{"compound": "NbOS", "space_group": "Cmmm, no. 65", "method": "PBE", "mass density [g/cc]": 4.989, "average distance from each atom to its closest neighbor [angstrom]": 2.191, "a-axis lattice constant [angstrom]": 6.790, "unit-cell parameter b [angstrom]": 8.623, "c-axis lattice parameter [angstrom]": 3.205, "mean bond length between the S site and its 3 nearest neighbours [angstrom]": 2.450}